Computed values

r2SCAN on r2SCAN+rVV10 geometries run on slab model of the orthorhombic Pbcn Hf0.5Zr0.5O2 (100) surface (free-standing, 6 cation layers), Miller indices referred to a 4.9 × 5.7 × 5.2 Å cell, alternating Hf and Zr planes, under +1.5% biaxial strain, clean surfaces (remark: not checked against measurements) finished: surface energy γ (mean of both faces, relative to the equally strained crystal) = 1.90 J m⁻², energy relative to the unstrained bulk monoclinic (P21/c) phase = 714.6 meV per cation, parent-crystal energy at the film's strain, referenced to the bulk monoclinic P21/c phase at zero strain = 110.1 meV per cation, abs. face-to-face vacuum-level offset = 0.00 eV
PBEsol on r2SCAN+rVV10 geometries run on a free-standing (011) film of 8 cation layers cut from polar orthorhombic (Pca21) HfO2, polar axis c, at +3% biaxial strain, with 1 × (OH⁻ added on the positive face and H⁺ added on the negative face) per 39 Å² cell (remark: not checked against measurements) finished: surface energy γ (mean of both faces, relative to the equally strained crystal and free H2O at 0 K) = 1.17 J m⁻², energy relative to the bulk monoclinic (P21/c) phase without strain and free H2O at 0 K = 485.7 meV per cation, parent-crystal energy at the film's strain, referenced to the bulk monoclinic P21/c phase at zero strain = 124.7 meV per cation